Simulation summary

## an O vacancy with added H near the interface of SiO2 on Si(001), 0.5 Å into the amorphous SiO2 from interface 1
r2SCAN meta-GGA results
remark: one site in one model; the same calculation in HSE06 missed its lab check
transition level above valence band of Si (+1/0): 0.68 eV
transition level above valence band of Si (0/-1): 0.75 eV